Simulation summary

1. *TiI₂ + *H → *TiI + *HI over Si-terminated TiSi(210) (cell axes b < c < a): r2SCAN+rVV10//rev-vdW-DF2 (remark: this method puts whole depositions too far uphill) reaction energy (each species adsorbed separately) 2.07 eV
2. the gas-phase dissociation Si(NMe2)3(NEtMe)⁺ → Si(NMe2)2(NEtMe) + NMe2⁺: ωB97M-V//ωB97X-D3(BJ) (remark: not checked against measurements; a ground state's spin is unsure; the ion is taken intact, though it has a lower isomer) dissociation energy at 0 K 5.90 eV
3. orthorhombic Si₂N₂O (disilicon dinitride oxide) (space group #36), hydrogen at an interstitial site paired with phosphorus at the silicon position, charge +1, spin 1/2, about C1 symmetry, nucleus: O with 2 Si at 1.62 Å, 2.44 Å from the atom with the most spin: r2SCAN on HSE06 geometries (remark: this charge is never the stable one; in a test radical the isotropic part was over 25% off the all-electron value) isotropic ¹⁷O hyperfine coupling a -18.9 MHz, axial ¹⁷O hyperfine coupling b (A∥ = a + 2b) -4.14 MHz
4. gaseous Li(MeCp), name: (methylcyclopentadienyl)lithium: binary-encounter-Bethe (BEB) theory on Hartree-Fock orbitals with an ωB97M-V threshold (remark: not checked against measurements) electron-impact ionization rate coefficient (Maxwellian electrons, kT = 2 eV) 1.2e-15 m³/s, electron-impact ionization rate coefficient (Maxwellian electrons, kT = 3 eV) 6.4e-15 m³/s, electron-impact ionization rate coefficient (Maxwellian electrons, kT = 5 eV) 3e-14 m³/s, electron-impact ionization rate coefficient (Maxwellian electrons, kT = 10 eV) 1.3e-13 m³/s